wurtzite Al0.67Sc0.33N with Mg on 2.08% of the cation sites and Hf on 2.08% of the cation sites, stress-free, one quasi-random Al30Sc16HfMgN48 cell by hybrid DFT (HSE06) => longitudinal wave velocity along the c axis at constant electric displacement 8.48 km s⁻¹
α-Al$_{2}$O$_{3}$ (#167), C$_{O}$–H$_{i}$, charge 0, spin 1/2, about C1 symmetry, nucleus: Al with 5 O at 1.84 to 2.03 Å, 1 C at 1.97 Å and 1 H at 2.11 Å, 1.97 Å from the atom with the most spin by PBEsol on HSE06 geometries (remark: the isotropic part lacks core polarization) => ²⁷Al isotropic hyperfine coupling constant 40.5 MHz, axial hyperfine coupling constant b of ²⁷Al with A∥ = a + 2b 6.62 MHz
gas-phase reaction Bi(OtBu)3 + H2O → Bi(OH)(OtBu)2 + tBuOH by transition-state theory on r²SCAN-D4//PBE0-D3(BJ) (remark: not checked against measurements; the barrier from the reactants' complex may be much higher) => log10 of the pseudo-first-order rate constant in s⁻¹ at 100 Pa of co-reactant and 200 °C 0.5, log10 of the pseudo-first-order rate constant in s⁻¹ at 100 Pa of co-reactant and 300 °C 0.7, log10 of the pseudo-first-order rate constant in s⁻¹ at 100 Pa of co-reactant and 400 °C 0.8
wz-AlN with a cation-site La concentration of 16.7%, (0001) film, -1% biaxial strain, one Al$_{40}$La$_{8}$N$_{48}$ SQS, single-domain by DFT (r2SCAN) (remark: not checked against measurements) => stress-form piezoelectric constant (e33) 0.96 C/m², stress-form piezoelectric constant (e31) -0.62 C/m², stress-form piezoelectric constant (e15) -0.61 C/m², effective e$_{31}$ of a clamped film -0.94 C/m²
oxygen interstitial defect in amorphous In-Ga-Zn oxide of metal composition In:Ga:Zn = 2:1:2, at a site where it rests at charge 0 as a peroxide ion, with O bonded to Ga at 1.88 Å, Zn at 2.01 Å, and O bonded to In at 2.12 Å, Zn at 2.16 Å, In at 2.50 Å by hybrid DFT (HSE06) (remark: a learned potential made the glass; not checked against measurements, and a related check on crystals missed; one site in one model) => charge-state transition level (0/2-) referenced to the VBM 1.58 eV
CCHCHC on O/Ir(111) at an O precoverage of 5.8 atoms/nm², surface cell area 1.03 nm² by optB88-vdW//rev-vdW-DF2 (remark: the same calculation in rev-vdW-DF2 missed its lab check on clean surfaces) => formation energy ΔE$_{f}$ with respect to gaseous CH$_{4}$ and H$_{2}$ 5.06 eV, E$_{ads}$ − E$_{ads}$(clean surface), positive if weaker 1.07 eV
H-covered Si(001)-(2×1) with one C atom as the other half of the first atom's dimer, reaction H* + H* → H2(g) (recombinative desorption) at neighbouring atoms of two dimers in one row (Si-H and Si-H), 2.36 nm² surface cell by transition-state theory on RPBE//r²SCAN+rVV10 (remark: r2SCAN+rVV10 missed its lab check on barriers) => log k (base 10, s⁻¹), 400 °C -1.8, log k (base 10, s⁻¹), 600 °C 1.9, log k (base 10, s⁻¹), 800 °C 4.2, log k (base 10, s⁻¹), 1000 °C 5.8
aqueous Si–N bond cleavage in Si(NH2)3-NHSi(OH)3 (Si3N4 cluster model) by H2O with the assistance of H3PO4, 3 added explicit waters, c(etchant) = 1 mol/L, along the associative path by ωB97M-V/SMD//B3LYP-D4 (remark: this method missed its lab check) => Gibbs free energy of association of the separated reactants into the reactant complex at 25 °C -21.8 kJ/mol, ΔG of TS1 for Si-O bond formation at 25 °C with respect to the separate reactants 5.9 kJ/mol, Gibbs free energy of the first intermediate (adduct) relative to the separated reactants at 25 °C -32.7 kJ/mol, ΔG(separated reactants → adduct Int2) at 25 °C -75.6 kJ/mol, Gibbs free energy change at 25 °C from the separated reactants to the third transition state (2 H transfers) -26.3 kJ/mol, free energy of adduct intermediate IM3 with respect to the isolated reactants at 25 °C -53.0 kJ/mol
otherwise H-covered Si(110), reaction H2S(g) → SH* + H* (dissociative adsorption) at two bonded surface atoms (bare Si and bare Si), 1.25 nm² cell by r²SCAN+rVV10 (remark: not checked against measurements) => E$_{ads}$ of the unreacted molecule (negative = bound) -0.87 eV, energy change on going from the separated reactants to the product -2.79 eV
a-InGaZnO$_{4}$ (low density, 5.53 g/cc), O atom (of a hydroxyl; neighbours Ga at 1.87 Å (which has 4 O), In at 2.24 Å (6 O); H at 1.019 Å; 1.02 Å from the defect) at interstitial H (charge -1; as a hydroxyl; nearest metals Ga at 2.2 Å, Zn at 2.4 Å, In at 2.7 Å, Ga at 2.8 Å and Zn at 2.9 Å) by r²SCAN ΔSCF (remark: a learned potential made the glass; metals trap two of the electrons, and in HSE06 such forms are almost never as stable as charge +1; includes a lasting rearrangement of the glass; without the cell's charged background, about 0.2 eV higher per unit of positive charge) => O 1s XPS binding energy shift vs. the mean over O atoms in the defect-free film 1.02 eV
bilayer of WSSe (Se-W-S from the bottom) on MoSSe (S-Mo-Se from the bottom) in AbA AbA stacking, sites labeled bottom to top, uppercase for anions and lowercase for cations, strained to the same lattice parameter by r²SCAN+rVV10 (remark: not checked against measurements) => total energy relative to the AbA BcB configuration 62.88 meV per unit cell, interlayer distance between facing atomic planes 3.880 Å, out-of-plane potential difference (top minus bottom, in vacuum) 39.7 mV
isolated neutral Pd–Re atom pair, lowest-energy state found, classical scattering from the repulsive branch, Pd incident on Re at rest, as a function of laboratory energy by scalar-relativistic r²SCAN (remark: not checked against measurements) => nuclear stopping cross section at 157 eV 359 eV Å², nuclear stopping cross section at 471 eV 726 eV Å², nuclear stopping cross section at 1572 eV 1450 eV Å², nuclear stopping cross section at 4715 eV 2460 eV Å²